DFT results

Calculations on CdSiN2 in Pna21 with strained cells' stresses (r2SCAN) yield an AMSET input longitudinal modulus of 320 GPa. With Boltzmann equation in r2SCAN+rVV10, we obtain for MgCdGe2P4 in I-4 a ratio of coherence conductivity κ_c to total lattice thermal conductivity κ_L at 300 K (BTE with the r2SCAN functional) of 0.53 %, a ratio of the largest to the smallest principal lattice thermal conductivity at 300 K in r2SCAN with van der Waals interactions of 1.08, a lattice thermal conductivity along the least conductive direction at 300 K (dispersion-corrected r2SCAN) of 12.83 W m⁻¹ K⁻¹, a r2SCAN+vdW average phonon linewidth-to-frequency ratio at 300 K of 0.7 % and an average κ_L at 300 K (BTE, r2SCAN) of 13.55 W m⁻¹ K⁻¹. Calculations on cubic BaSnO3 in Pm-3m with HSE06 hybrid DFT yield a calculated E_g (direct) of 2.95 eV. In the lab, it shows a smallest direct gap of 3.5 eV (cubic perovskite, approximate). Calculations on TaNbO4 in I41/a with r2SCAN meta-GGA yield a high-frequency dielectric constant ε_∞ (r2SCAN) of 9.10.